Calculated properties

Q: What does DFT-HSE06 give for orthorhombic TlIn4I2Br3 [Imm2]?
A: The energy of mixing from TlIn4I5 and TlIn4Br5 in the Immm structure is 7.763 meV/atom.